Computed values

Fe4Ni5, (100) film, about 11 Å thick ({110} on the underlying cubic axes), with Ru for the outermost Fe
functional: mBEEF
density of states N(E) averaged over approximately EF ± 0.2 eV: 0.762 states/eV per atom
electron spin polarization in an energy window around EF: -55.18 %
highest spin magnetic moment among all atomic sites: 3.016 μ_B

USbS(100) slab (P4/nmm, tetragonal), 4.0 Å film
functional: DFT-r2SCAN
net spin moment: 1.00 μB/atom

Ca2RhIn3 (R-3m), neutral Ca-on-Rh antisite, 24-atom cell, from the pure elements
functional: DFT-r2SCAN
remark: doubtful: the cell, or its vacuum, may be too small for this result
energy of formation: 0.80 eV

HfMoO4(110) slab (I4_1/amd, tetragonal), 5.3 Å film
functional: r2SCAN+D3(BJ)-ATM
ionization energy: 4.33 eV

Mn4Fe2PtNi3(110) slab (P4mm, tetragonal), 4.0 Å film
functional: HISS
remark: doubtful: it includes the strain energy of another functional's geometry
surface energy γ: 0.59 J/m2

SnZnTe2 (P6_3mc, hexagonal)
functional: PET-OMAD-S+D3(BJ) (machine-learned potential)
enthalpy of formation: -0.14 eV atom⁻¹

Sc5Au4In(101) slab (P4/mmm, tetragonal), 13.2 Å film
functional: DFT-r2SCAN
avg. NN distance rNN: 2.847 Å
separation of the film's two opposite outermost atomic planes: 12.26 Å
min. internuclear distance: 2.723 Å

ordered Zn0.25Cd0.25Hg0.5S0.75Se0.25 (Pm, monoclinic)
functional: optB86b-vdW
remark: doubtful: it includes the strain energy of another functional's geometry
enthalpy of formation: -0.45 eV atom⁻¹

NbInS2, (11-20)-oriented film, about 8 Å thick, with V for the outermost Nb
functional: DFT-r2SCAN
vacuum work function: 4.46 eV

BaPt2As (Fddd, orthorhombic)
functional: r2SCAN+D3(BJ)
mean atomic volume: 27.4 Å3/atom

InTe (Fm-3m, cubic), I_Te defect, 1 in 16
functional: SevenNet-0 (machine-learned potential)
energy of substitution: -0.41 eV

InTeS (Cmcm)
functional: DFT-HSE06
computed E_gap: 0.00 eV